Zn5S3SeTe (space group Imm2) / DD-RSH-CAM / calculated smallest direct gap: 2.605 eV
BeZn4Se2Te3 (space group Cm, no. 8), under 2 GPa / GW (G0W0@HSE06) / calculated smallest direct gap: 2.836 eV
SOF2 (space group Pca21, no. 29) / HSE06+D3(BJ) / calculated smallest direct gap: 7.024 eV
Mg2HfO4 (space group C2/m, no. 12) / HSE06 / calculated smallest direct gap: 5.554 eV
InAlS2 (space group C2/c, no. 15) / HSE06 / calculated smallest direct gap: 1.623 eV
Ga2BAs3 (space group I-4m2, no. 119) / MS-PBEl / calculated smallest direct gap: 0.810 eV
Sc3AlN4 (space group R-3m, no. 166), (0001) biaxial strain, ε_∥ = +2%, ε_⊥ = 0 / TM / calculated smallest direct gap: 1.597 eV
Mg3BN3 (space group P4/mmm, no. 123), ε_[001] = +1.2%, uniaxial / HSE06 / calculated smallest direct gap: 1.571 eV
La2In2TeSe3 (space group Pm) / TPSSh / calculated smallest direct gap: 0.887 eV
ZnPb3O4 (space group Pmm2, no. 25) / rVV10 / calculated smallest direct gap: 1.758 eV
In4SnO8 (space group C2/m, no. 12), ε_[001] = -2.4%, uniaxial / HSE06 / calculated smallest direct gap: 2.750 eV
Cd2HgZnTe4 (space group P3m1) / BLYP / calculated smallest direct gap: 0.169 eV
MgZnCd2Te4 (space group Cm), +3% biaxial strain in the (010) plane / LDA / calculated smallest direct gap: 0.815 eV
CrF6 (space group R-3, no. 148), under 1 GPa / DD-RSH-CAM / calculated smallest direct gap: 5.458 eV
HfZr2TiO8 (space group Pm, no. 6) / GW (G0W0@PBE) / calculated smallest direct gap: 5.855 eV
InAlN2 (space group P3m1, no. 156), -0.5% equibiaxial strain in (11-20) / evGW0@r2SCAN / calculated smallest direct gap: 2.195 eV [experiment: Al0.5In0.5N (alloy, wurtzite, P63mc): optical gap 2.56 eV (film, sputtered on sapphire, degenerate n-type 10^20-10^21 cm-3, Burstein-Moss shifted)]